Computed values

- atomic Cl adsorbed on bare diamond(100), with symmetric dimers (2×1), adsorbate loading of 0.99 per nm²: r2SCAN+rVV10 shortest bond from adsorbate Cl to surface C 1.78 Å